Crystal  Space group  Case  Functional  Remark  Result
single Ta atom adsorbed at an A-type, square-microfaceted step of Hf(0001)  -  -  transition-state theory on PBEsol  the same calculation in r2SCAN+rVV10 missed its lab check on barriers; functionals disagree on its spin; the prefactor is assumed, and may be tenfold off  exchange rate per path for step descent at 25 °C 2.6e+07 s⁻¹; exchange rate per path for step descent at 100 °C 2.2e+08 s⁻¹; exchange rate per path for step descent at 250 °C 2.6e+09 s⁻¹; exchange rate per path for step descent at 400 °C 1e+10 s⁻¹
h-BN  P63/mmc  O on N's site next to O on N's site, at the measured lattice, charge -1, spin 1/2, about C1 symmetry, nucleus: N with 3 B at 1.40 to 1.45 Å, 2.39 Å from the atom with the most spin  PBEsol on HSE06 geometries  the sign means little, as η is near 1  ¹⁴N quadrupole coupling constant e²qQ/h -0.64 MHz
rutile GeO2  P42/mnm  Hg on Ge's site, charge -1, spin 1/2, about D2h symmetry, nucleus: Ge with 6 O at 1.78 to 1.93 Å, 3.5 Å from the atom with the most spin, mean of 4 alike  DD-PBE0 on HSE06 geometries  -  germanium-73 quadrupole coupling constant (QCC) 44.9 MHz; ∫(ρ↑ − ρ↓) dV over the atom's Voronoi cell 0.000 electrons
hydroxylated m-HfO2(-111) (2.3 terminal OH and 2.3 μ-OH per nm²)  -  band of the symmetric C-H stretch of CH3 bonded to C (mixed with the symmetric C-H stretch of CH2 bonded to two C; one mode per cell) at the reacting site after the step O-H* + Si(nPr)Cl3 → O-Si(nPr)Cl2* + HCl, lateral cell size 1.3 nm²  PBEsol  not checked against measurements; the product may have lower forms; rough, from few k-points  IR intensity per cell summed over both in-plane directions 7.9 km/mol